Calculated properties

Q: What does r2SCAN on HSE06 geometries give for Be on Ga's site next to interstitial H in β-Ga2O3 [C2/m] (charge +1, spin 1/2, on the Ga site with 4 O at a mean 1.84 Å, about C1 symmetry, nucleus: Be with 4 O at 1.58 to 1.79 Å, part of the defect, 1.73 Å from the atom with the most spin)?
A: The ⁹Be Fermi contact parameter is 2.81 MHz, the dipolar hyperfine coupling constant T of ⁹Be (A∥ = a_iso + 2T) is -1.04 MHz, the ⁹Be nuclear quadrupolar coupling constant CQ is -0.79 MHz and the ∫(ρ↑ − ρ↓) dV over the atom's Voronoi cell is -0.006 electrons.